crystal; system; theory; remark; activation barrier relative to the adsorbed state [eV]
OH-terminated a-TiO₂ (4.1 groups/nm²) following O–H* + Ru(C5H4C2H5)2(g) → O–Ru(C5H4C2H5)* + C5H5C2H5(g); reaction Ru(EtCp)* + H2 → RuH* + EtCpH, 1.46 nm² cell; HSE06-D3(BJ)//r2SCAN+rVV10; "not checked against measurements; a lower path may exist; includes a rearrangement of the surface; one patch of a glass that a learned potential made; the adsorbed molecule has a nearly broken bond; the saddle may be that of another motion"; 4.09